First-principles data

r²SCAN+U predicts that RhCoCa3O6 (#15) has a valence-band separation Ev1 − Ev2 within the VBM spin channel of 0.00 eV.
r²SCAN+rVV10 gives OsCs2Br2F4 (#69) a valence-band separation Ev1 − Ev2 within the VBM spin channel of 0.53 eV.